When orthorhombic Cs2H2FCl3 [Fmm2, #42] (uniaxial strain ε = -1.2% along [100]) is calculated with DFT (r2SCAN), the longest distance from Cs to its first shell of neighbours is 3.536 Å and the mean transverse strain is 0.323 %.

When orthorhombic SnCs2BrCl3I2 [Fmm2, #42] is calculated with DFT (r2SCAN), the longest distance from Cs to its first shell of neighbours is 4.025 Å.

When monoclinic AlCsS2 [C2/c, #15] (uniaxial strain ε = +0.8% along [010]) is calculated with DFT (r2SCAN), the longest distance from Cs to its first shell of neighbours is 3.784 Å and the mean transverse strain is -0.192 %.

We ran DFT (r2SCAN) on orthorhombic CoCsS2 [Immm, #71] (uniaxial strain ε = -2.4% along [001]) and found that its longest distance from Cs to its first shell of neighbours is 4.357 Å and its mean transverse strain is 0.455 %.

We ran DFT (r2SCAN) on monoclinic CsI2 [C2/m, #12] ((100)-plane biaxial strain: -1%) and found that its longest distance from Cs to its first shell of neighbours is 4.326 Å and its strain normal to the (100) plane is 0.638 %.

We ran hybrid DFT (HSE06) on orthorhombic Au2Cs3I [Immm, #71] (uniaxial strain ε = -1% along [001]) and found that its longest distance from Cs to its first shell of neighbours is 3.866 Å and its mean transverse strain is 0.327 %.

We ran DFT (r2SCAN) on orthorhombic cesium lead bromide [Pnma, #62] (uniaxial strain ε = +0.8% along [010]) and found that its longest distance from Cs to its first shell of neighbours is 3.906 Å and its mean transverse strain is -0.281 %.

When CsAlSeS [Ama2] (+1% uniaxial strain along [001]) is calculated with DFT (r2SCAN), the longest distance from Cs to its first shell of neighbours is 4.363 Å and the mean transverse strain is -0.257 %.

We ran DFT (r2SCAN) on orthorhombic Zn2Li2RbCsO4 [C222, #21] and found that its longest distance from Cs to its first shell of neighbours is 3.858 Å.

When gamma-cesium lead iodide [Pnma, #62] is calculated with hybrid DFT (HSE06), the longest distance from Cs to its first shell of neighbours is 4.469 Å.

We ran hybrid DFT (HSE06) on monoclinic AgKCsSb [P21/m, #11] ((001)-plane biaxial strain: -1.2%) and found that its longest distance from Cs to its first shell of neighbours is 4.213 Å and its strain normal to the (001) plane is 1.476 %.

We ran DFT (r2SCAN) on CsH2I [Pmmn] (+2.4% biaxial strain in the (001) plane) and found that its longest distance from Cs to its first shell of neighbours is 4.123 Å and its strain normal to the (001) plane is -1.742 %.